Calculated properties

formula & symmetry & system & method & result \\
\hline
In3Ga3P4Sb2 & P3m1 & - & PET-OMat-S (machine-learned potential) & lowest optical phonon at the zone centre (negative if imaginary) 27.20 cm⁻¹ \\
zinc silicon nitride (ZnSiN₂) & R3̄m & - & PET-OMat-S (machine-learned potential) & lowest optical phonon at the zone centre (negative if imaginary) 85.77 cm⁻¹ \\
RbMgH₂F & P4/mmm & - & DFT-HSE06 & lowest optical phonon at the zone centre (negative if imaginary) 157.5 cm⁻¹ \\
ZrNbWPd & Immm & +1% uniaxial strain along [010] & DFT-PBEsol & lowest optical phonon at the zone centre (negative if imaginary) 51.31 cm⁻¹ \\
Ca₂BiBr & R3̄m & +1% uniaxial strain along [0001] & DFT (LDA) & lowest optical phonon at the zone centre (negative if imaginary) 50.14 cm⁻¹ \\
Mg3ZnO4 & P4/mmm & - & DFT-PBEsol & lowest optical phonon at the zone centre (negative if imaginary) 146.2 cm⁻¹; mean lattice thermal conductivity at 300 K 19.49 W/(m K); lattice thermal conductivity across the c axis at 300 K 21.77 W/(m K); lattice thermal conductivity along the c axis at 300 K 14.92 W/(m K); mean lattice thermal conductivity at 300 K with a single isotope of each element 20.16 W/(m K) \\
CdZnGe₂Bi₄ & I4̄ & - & MACE-MPA-0 (machine-learned potential) & lowest optical phonon at the zone centre (negative if imaginary) 13.96 cm⁻¹ \\
Zn₄SeS₂Te & Cm & +3.6% uniaxial strain along [100], other dimensions held & DFT-HSE06 & lowest optical phonon at the zone centre (negative if imaginary) 56.66 cm⁻¹ \\